Calculations on SbCl<sub>2</sub>F in P-1, No. 2 with r2SCAN+rVV10 yield an energy of formation of -1.55 eV/atom.
Calculations on titanium mercury carbide (Ti<sub>2</sub>Hg<sub>5</sub>C) in P-3m1, No. 164 with r2SCAN yield an energy of formation of -0.32 eV/atom.
With r2SCAN, we obtain for the Ra-Au compound Ra<sub>3</sub>Au<sub>2</sub> in C2/m, No. 12 an energy of formation of -0.57 eV/atom.
Calculations on lead bismuth oxyiodide in Cmcm, No. 63 with r2SCAN yield an energy of formation of -1.23 eV/atom.
Calculations on zinc zirconium nitride (ZnZrN<sub>2</sub>) in R-3m, No. 166 with r2SCAN+D4 yield an energy of formation of -1.05 eV/atom.
Calculations on the Mg-Al compound MgAl<sub>2</sub> in Immm, No. 71 with r2SCAN yield an energy of formation of 0.04 eV/atom.
With r2SCAN+D4, we obtain for Li<sub>3</sub>BiSe<sub>2</sub>Br<sub>2</sub> in R-3m, No. 166 an energy of formation of -1.27 eV/atom.
With r2SCAN, we obtain for the Pd-Ga-Al compound PdGaAl in F-43m, No. 216 an energy of formation of -0.54 eV/atom.
Calculations on copper iodide in C2/m, No. 12 with HSE06+D3 yield an energy of formation of -0.23 eV/atom. Measurements on CuI (marshite, F-43m) find a formation enthalpy of -67.8 kJ/mol (298 K).
Calculations on the Zr-Cu-Ga compound Zr<sub>6</sub>CuGa in Pm-3, No. 200 with r2SCAN yield an energy of formation of -0.17 eV/atom.
Calculations on the Ni-Al compound NiAl<sub>5</sub> in I4/mcm, No. 140 with r2SCAN yield an energy of formation of -0.25 eV/atom.
With r2SCAN+rVV10, we obtain for lanthanum iron nitride (LaFeN<sub>2</sub>) in I-42d, No. 122 an energy of formation of -0.83 eV/atom.